Computed values

## CdSiP2 in I-42d, #122, V_Cd^{0}
r²SCAN with the RPA's correction results
V_Cd formation energy (RPA-corrected): 3.38 eV